| compound | case | theory | remark | decadic logarithm of the rate coefficient in s⁻¹ for reaction out of the adsorbed state at 250 °C |
|---|---|---|---|---|
| OH-terminated amorphous SiO₂ (4.1 OH nm⁻²) | reaction PhPO3H2 → C6H6O3P* + H* (by O-H scission, opening one of the surface's Si-O bonds; PhPO3H2 = phenylphosphonic acid), cell footprint 1.45 nm², gas pressure set to 10 Pa | transition-state theory on HSE06-D3(BJ)//r2SCAN+rVV10 | r2SCAN+rVV10 missed its lab check on sticking probabilities; one patch of a glass that a learned potential made; the slab has a lower form; with estimated vibrations | -0.5 |